## SrScO(BO3) (Pnma), at 600 K
r²SCAN results
cubic anharmonic force as a percentage of the harmonic force at classical thermal displacements: 20
percent of heat-carrying phonon scattering due to four-phonon processes: 16
percentage contribution of tunneling to thermal conductivity: 20

## double perovskite Sr2YTaO6, temperature: 600 K
r²SCAN results
cubic anharmonic force as a percentage of the harmonic force at classical thermal displacements: 21
percent of heat-carrying phonon scattering due to four-phonon processes: 18
percentage contribution of tunneling to thermal conductivity: 36